Calculated properties

CrVO4-type indium(III) phosphate by HSE06 => theoretical smallest direct gap 4.75 eV, theoretical E_g^SOC 4.46 eV [observed: band gap = 4.5 eV (orthorhombic)]
Ba3NbV2O9 (space group Cm) by r2SCAN+U => theoretical smallest direct gap 1.13 eV
C23H40N2O5 (space group P1) by r2SCAN+rVV10 => theoretical smallest direct gap 3.83 eV
V4O9 (space group C2/m) by HSE06 => theoretical smallest direct gap 2.50 eV
Pb3TiO5 (space group P21) by GW (G0W0@r2SCAN) => theoretical smallest direct gap 4.27 eV, VBM quasiparticle weight Z 0.77, QP renormalization factor Z_CBM 0.81, theoretical E_g^SOC 3.88 eV, theoretical lowest direct bandgap including spin-orbit interaction 4.07 eV
Rb3AsSe4 (space group Pnma) by HSE06 => theoretical smallest direct gap 2.31 eV, theoretical E_g^SOC 2.30 eV
Li4Co3Ti3Sn2O16 (space group Cm) by r2SCAN+U => theoretical smallest direct gap 1.57 eV, theoretical E_g^SOC 1.42 eV
SrZnBiF (space group P4/nmm) by r2SCAN => theoretical smallest direct gap 0.10 eV, theoretical E_g^SOC 0.00 eV
Tl2NdTbSe4 (space group P2/m) by HSE06 (remark: 4f levels left out) => theoretical smallest direct gap 1.74 eV, theoretical E_g^SOC 1.55 eV, theoretical lowest direct bandgap including spin-orbit interaction 1.70 eV
Sr3Ca3As4P2 (space group P-62m) by r2SCAN+rVV10 => theoretical smallest direct gap 1.27 eV
LiSr2SiO4F (space group P21/m) by HSE06 => theoretical smallest direct gap 6.81 eV, theoretical E_g^SOC 6.73 eV
CrP2O7 (space group P21) by HSE06 => theoretical smallest direct gap 2.09 eV
Na2Tl2PdO6 (space group C2/m) by HSE06 => theoretical smallest direct gap 2.87 eV, theoretical E_g^SOC 2.74 eV, theoretical lowest direct bandgap including spin-orbit interaction 2.87 eV
Cs2PtTe2 (space group Immm) by r2SCAN+rVV10 => theoretical smallest direct gap 1.71 eV, theoretical E_g^SOC 1.11 eV
PrBiCu2O2Se2 (space group P4mm) by HSE06 (remark: 4f levels left out) => theoretical smallest direct gap 1.17 eV
K2Am3O6 (space group C2/m) by HSE06 => theoretical smallest direct gap 0.52 eV
Cs2CaPuBr6 (space group Fm-3m) by HSE06 => theoretical smallest direct gap 1.46 eV
HgCdO2 (space group R-3m) by HSE06 => theoretical smallest direct gap 1.93 eV, theoretical E_g^SOC 1.96 eV, theoretical lowest direct bandgap including spin-orbit interaction 1.96 eV
ordered K0.2Na0.8F (space group C2/m) by HSE06 => theoretical smallest direct gap 8.41 eV, theoretical E_g^SOC 8.39 eV
Na2Sc2HfSe6 (space group C2/m) by HSE06 => theoretical smallest direct gap 2.67 eV, theoretical E_g^SOC 1.71 eV, theoretical lowest direct bandgap including spin-orbit interaction 2.60 eV
lithium monophosphide (LiP) (space group P21/c) by HSE06 => theoretical smallest direct gap 1.79 eV, theoretical E_g^SOC 1.49 eV
C7H7NS4W (space group P-1) by HSE06 => theoretical smallest direct gap 2.27 eV, theoretical E_g^SOC 2.21 eV, theoretical lowest direct bandgap including spin-orbit interaction 2.27 eV
Na3Ac2USe6 (space group C2/m) by HSE06 => theoretical smallest direct gap 1.11 eV
Tl3TeCl (space group C2/m) by r2SCAN+rVV10 => theoretical smallest direct gap 1.23 eV, theoretical E_g^SOC 1.00 eV